First-principles data

NbVF6 (space group I4/mmm) | hybrid DFT (HSE06) | volume 16.5 Å³ per atom
Be2MgSe2S (space group Cc) | DFT-PBEsol | mean electronic relative permittivity 5.487 | long-wavelength refractive index (mean over directions) 2.342
Mg2CdZnO4 (space group R-3m) | PET-OMat-S (machine-learned potential) | volume 10.8 Å³ per atom
Nb2Mg3O8 (space group C2/m), -4.5% [001] uniaxial strain | MACE-MPA-0 (machine-learned potential) | lowest optical phonon at the zone centre (negative if imaginary) 111.1 cm⁻¹
orthorhombic perovskite potassium metaniobate | DFT-PBEsol | lowest optical phonon at the zone centre (negative if imaginary) -47.25 cm⁻¹ | mean electronic relative permittivity 5.550 | long-wavelength refractive index (mean over directions) 2.356 [observed: electronic permittivity = 4.5 (single crystal, at 1060 nm, square of refractive index at 1.06 um), refractive index = 2.3]
HgMg2SeTe2 (space group Cm) | HSE12s | mean electron effective mass 0.16 electron masses
potassium hexafluorophosphate (KPF6) (space group R-3) | DFT-PBEsol | lowest optical phonon at the zone centre (negative if imaginary) 18.16 cm⁻¹ | mean electronic relative permittivity 1.897 | long-wavelength refractive index (mean over directions) 1.377 | birefringence (extraordinary less ordinary index) 0.014
Be3ZnSeTe3 (space group Pm) | DFT-PBEsol | mean electron effective mass 0.28 electron masses